* Rb4CuAu3O8 [Cm], at 1 GPa: DFT (r2SCAN) (remark: doubtful) harmonic average of the effective mass of holes over crystal directions 2.304 m_0
* CB4Cl6O [R3m], +3% shear strain between [11-20] and [0001]: DFT (LDA) (remark: doubtful: the result may have an error that comes from the set-up or the analysis) harmonic average of the effective mass of holes over crystal directions 4.954 m_0